First-principles data

When Sr2Ir2Sn [C2/c] is calculated with r2SCAN, the shear modulus μ is 36.1 GPa, the Young's modulus is 93.8 GPa, the Poisson's ratio (μ) is 0.30, the crystallographic density D_x is 9.09 g/cm³, the bulk modulus under hydrostatic loading is 75.2 GPa and the A^U is 0.33.

We ran r2SCAN on Mn6CoPt [P4/mmm] and found that its shear modulus μ is 84.5 GPa, its Young's modulus is 206 GPa, its Poisson's ratio (μ) is 0.22, its crystallographic density D_x is 9.00 g/cm³, its bulk modulus under hydrostatic loading is 122 GPa and its A^U is 0.84.

When FeCuSb4 [P2/m] is calculated with r2SCAN, the shear modulus μ is 29.9 GPa, the Young's modulus is 78.0 GPa, the Poisson's ratio (μ) is 0.31, the crystallographic density D_x is 7.55 g/cm³, the bulk modulus under hydrostatic loading is 62.7 GPa and the A^U is 4.8.

We ran r2SCAN on LaRh2SbP [P4/nmm] and found that its shear modulus μ is 62.1 GPa, its Young's modulus is 162 GPa, its Poisson's ratio (μ) is 0.30, its crystallographic density D_x is 8.51 g/cm³, its bulk modulus under hydrostatic loading is 137 GPa and its A^U is 0.03.

We ran r2SCAN+U on Cs8Fe2O7 [P21/c] and found that its shear modulus μ is 12.4 GPa, its Young's modulus is 32.8 GPa, its Poisson's ratio (μ) is 0.33, its crystallographic density D_x is 5.09 g/cm³, its bulk modulus under hydrostatic loading is 31.1 GPa and its A^U is 0.73.

We ran r2SCAN+U on KGe2V3O9 [P63/mmc] and found that its shear modulus μ is 51.0 GPa, its Young's modulus is 132 GPa, its Poisson's ratio (μ) is 0.29, its crystallographic density D_x is 3.90 g/cm³, its bulk modulus under hydrostatic loading is 105 GPa and its A^U is 0.53.

When Cu5Au2Zn4 [C2/m] is calculated with r2SCAN, the shear modulus μ is 35.6 GPa, the Young's modulus is 98.5 GPa, the Poisson's ratio (μ) is 0.38, the crystallographic density D_x is 11 g/cm³, the bulk modulus under hydrostatic loading is 140 GPa and the A^U is 2.8.

When NaSe2 [I-42d] is calculated with r2SCAN+rVV10, the shear modulus μ is 9.7 GPa, the Young's modulus is 25.5 GPa, the Poisson's ratio (μ) is 0.32, the crystallographic density D_x is 3.89 g/cm³, the bulk modulus under hydrostatic loading is 23.0 GPa and the A^U is 0.10.

We ran r2SCAN+rVV10 on 3R-Ta2CS2 [R-3m] and found that its shear modulus μ is 48.3 GPa, its Young's modulus is 120 GPa, its Poisson's ratio (μ) is 0.24, its crystallographic density D_x is 9.12 g/cm³, its bulk modulus under hydrostatic loading is 54.8 GPa and its A^U is 7.3.

When La2NiPtO6 [P21/c] is calculated with r2SCAN+U, the shear modulus μ is 61.5 GPa, the Young's modulus is 165 GPa, the Poisson's ratio (μ) is 0.34, the crystallographic density D_x is 8.34 g/cm³, the bulk modulus under hydrostatic loading is 167 GPa and the A^U is 0.47.

When double perovskite Sr2InReO6 is calculated with r2SCAN, the shear modulus μ is 68.1 GPa, the Young's modulus is 179 GPa, the Poisson's ratio (μ) is 0.32, the crystallographic density D_x is 7.20 g/cm³, the bulk modulus under hydrostatic loading is 162 GPa and the A^U is 0.15.

When Hf3Ni2Cu4 [P-62m] is calculated with r2SCAN, the shear modulus μ is 55.0 GPa, the Young's modulus is 148 GPa, the Poisson's ratio (μ) is 0.35, the crystallographic density D_x is 11.5 g/cm³, the bulk modulus under hydrostatic loading is 160 GPa and the A^U is 0.45.

We ran r2SCAN on ThRu3C [Pm-3m] and found that its shear modulus μ is 111 GPa, its Young's modulus is 288 GPa, its Poisson's ratio (μ) is 0.30, its crystallographic density D_x is 12.2 g/cm³, its bulk modulus under hydrostatic loading is 236 GPa and its A^U is 0.08.

We ran r2SCAN on LaNi4Sb12 [Im-3] and found that its shear modulus μ is 27.3 GPa, its Young's modulus is 73.4 GPa, its Poisson's ratio (μ) is 0.35, its crystallographic density D_x is 7.62 g/cm³, its bulk modulus under hydrostatic loading is 79.0 GPa and its A^U is 0.39.

We ran r2SCAN on CaPdSn2 [Cmcm] and found that its shear modulus μ is 26.7 GPa, its Young's modulus is 70.4 GPa, its Poisson's ratio (μ) is 0.32, its crystallographic density D_x is 6.86 g/cm³, its bulk modulus under hydrostatic loading is 62.9 GPa and its A^U is 1.1.

We ran r2SCAN on Mg5Pd2Zn5 [Immm] and found that its shear modulus μ is 34.4 GPa, its Young's modulus is 89.6 GPa, its Poisson's ratio (μ) is 0.30, its crystallographic density D_x is 5.30 g/cm³, its bulk modulus under hydrostatic loading is 74.4 GPa and its A^U is 1.1.